Calculations on PF3(ads) on Ru(0001) (in-plane cell area 1.02 nm²) with harmonic free energies on r2SCAN+rVV10//rev-vdW-DF2 (remark: rough, and ignores reactions) yield an equilibrium areal density of the adsorbate at 200 °C and a PF3 pressure of 10 Pa of 4.9 per nm², an equilibrium areal density of the adsorbate at 300 °C and a PF3 pressure of 10 Pa of 3.9 per nm² and an equilibrium areal density of the adsorbate at 400 °C and a PF3 pressure of 10 Pa of 3.9 per nm². Calculations on an adlayer of atomic H on Al/Cu-terminated θ-CuAl2(101) (in-plane cell area 1.41 nm²) with harmonic free energies on optB88-vdW//rev-vdW-DF2 (remark: not checked against measurements; rough, and ignores reactions) yield an equilibrium areal density of the adsorbate at 200 °C and a H2 pressure of 10 Pa of 0.0 per nm², an equilibrium areal density of the adsorbate at 300 °C and a H2 pressure of 10 Pa of 0.0 per nm² and an equilibrium areal density of the adsorbate at 400 °C and a H2 pressure of 10 Pa of 0.0 per nm². Calculations on an adlayer of atomic O on Pt(111) (1.29 nm² cell) with harmonic free energies on rev-vdW-DF2 (remark: rough, and ignores reactions) yield an equilibrium areal density of the adsorbate at 200 °C and an O2 pressure of 10 Pa of 7.0 per nm², an equilibrium areal density of the adsorbate at 300 °C and an O2 pressure of 10 Pa of 4.7 per nm² and an equilibrium areal density of the adsorbate at 400 °C and an O2 pressure of 10 Pa of 4.7 per nm². With harmonic free energies on rev-vdW-DF2, we obtain for a layer of surface-bound CO on a (110) slab of tetragonal MoSi2 terminated by both Mo and Si atoms (in-plane cell area 1.25 nm²) (remark: not checked against measurements; rough, and ignores reactions) an equilibrium areal density of the adsorbate at 200 °C and a CO pressure of 10 Pa of 5.6 per nm², an equilibrium areal density of the adsorbate at 300 °C and a CO pressure of 10 Pa of 5.6 per nm² and an equilibrium areal density of the adsorbate at 400 °C and a CO pressure of 10 Pa of 5.6 per nm². Calculations on an adlayer of NH3 on Al/Ni-terminated NiAl(110) (0.94 nm² cell) with harmonic free energies on optB88-vdW//rev-vdW-DF2 (remark: not checked against measurements; rough, and ignores reactions) yield an equilibrium areal density of the adsorbate at 200 °C and a NH3 pressure of 10 Pa of 0.0 per nm², an equilibrium areal density of the adsorbate at 300 °C and a NH3 pressure of 10 Pa of 0.0 per nm² and an equilibrium areal density of the adsorbate at 400 °C and a NH3 pressure of 10 Pa of 0.0 per nm². Calculations on the NO-covered Si-terminated HfSi(210) surface (cell axes b < c < a) (in-plane cell area 1.07 nm²) with harmonic free energies on optB88-vdW//rev-vdW-DF2 (remark: not checked against measurements; rough, and ignores reactions) yield an equilibrium areal density of the adsorbate at 400 °C and a NO pressure of 10 Pa of 5.6 per nm². Calculations on the Cl* adlayer on NiSi(010) (Ni/Si termination, b < a < c) (in-plane cell area 1.16 nm²) with harmonic free energies on optB88-vdW//rev-vdW-DF2 (remark: not checked against measurements; rough, and ignores reactions) yield an equilibrium areal density of the adsorbate at 200 °C and a Cl2 pressure of 10 Pa of 10.4 per nm², an equilibrium areal density of the adsorbate at 300 °C and a Cl2 pressure of 10 Pa of 10.4 per nm² and an equilibrium areal density of the adsorbate at 400 °C and a Cl2 pressure of 10 Pa of 8.7 per nm².